1. neutral aqueous hydrolysis of Si(OH)3–OSiH3 (a cluster mimicking SiO2) at the Si–O bond, associative route in pure H₂O, 3 explicit waters in addition to the reactants: ωB97M-V/SMD//B3LYP-D4 (remark: this method missed its lab check) Gibbs free energy barrier at 25 °C (largest rise from the reactants or any preceding minimum) 85.5 kJ/mol, log10 of the per-bond transition state theory rate in s⁻¹ at 25 °C in pure H2O -2.2
2. H-transfer step from adsorbed CH3CH2CH2C to the Ru(10-11) surface, CH3CH2CH2C* → CH3CH2CHC* + H*: optB88-vdW//rev-vdW-DF2 (remark: not checked against measurements) Δ_rE for separately adsorbed species 0.00 eV
3. perovskite SrHfO3 with 2 Al for Hf and 1 O vacancy in 8 formula units, lowest arrangement found, stress-free, space group Amm2, pseudocubic axes a ≤ b ≤ c, single domain at 0 K and fixed strain: DFT-PBEsol (remark: the same calculation in r2SCAN+rVV10 missed its lab check) lowest principal static dielectric constant 21.6, intermediate principal component of the diagonalized static dielectric tensor 30.6, largest eigenvalue of the static dielectric tensor 31.1
4. polar orthorhombic (Pca21) ZrO2 with Ga on 3.12% of the cation sites and F on 1.56% of the anion sites, cell and ions relaxed to zero stress, single Zr31GaO63F SQS cell, single-domain state, 1 along the long axis, 3 along P measured from the fluorite phase: DFT-PBEsol (remark: not checked against measurements) C44 76 GPa, C55 77 GPa, C66 114 GPa
5. amorphous SiO2 surface model (OH coverage = 4.1 nm⁻²), band of the O-H stretch of hydrogen-bonded OH bonded to Si (the lower in wavenumber of 2 such; one mode per cell) at the reacting site before the step O-H* + SiMe3(NMe2) → O-SiMe2(NMe2)* + CH4, cell area 1.5 nm²: r²SCAN+rVV10 (remark: not checked against measurements; one small patch, and a learned potential made the glass) I_IR per cell (E ⊥ surface) 0.1 km/mol
6. the gas-phase ion-pair formation e⁻ + Ge(SH)2 → Ge(SH)⁺ + SH⁻ + e⁻: ωB97M-V//ωB97X-D3(BJ) (remark: not checked against measurements) 0 K thermochemical threshold energy 8.24 eV
7. amorphous In-Ga-Zn oxide (In:Ga:Zn = 2:3:1), Ga atom (bonded to 5 O at 1.87 to 2.05 Å), defect-free, quenched sample 2: DFT-r2SCAN (remark: such values missed their lab check; a learned potential made the glass) NQCC C_Q for Ga-71 -19.7 MHz, η_Q 0.51
8. MnP-type NiSi, diffusion of interstitial oxygen, path: the lowest for long-range travel along one line: RPBE (remark: not checked against measurements) migration energy 0.37 eV